First-principles data

Crystal; Symmetry; Functional; Remark; Result
F6 S2 Si1 Zn3; P-3m1; HSE06+D3; -; "density ρ 3.426 g/cm^3; mean distance to the closest neighbouring atom 1.897 angstrom; unit-cell parameter a 7.111 angstrom; length of lattice vector c 4.454 angstrom; mean bond length between the Zn site and its 2 nearest neighbours 2.177 angstrom"
F6 Sr2 Zn1; I4/mmm; v2-sregTM; -; calculated minimum direct band gap 5.733 eV
Al3 Mo1 Ti2; Cmmm; PET-OMat-S (machine-learned potential); without LO-TO splitting; maximum zone-center phonon frequency (no LO-TO splitting) 329 1/cm
Cu1 Sb2 Sn1; I-42d; BEEF-vdW; -; ΔH_f 0.1 eV/atom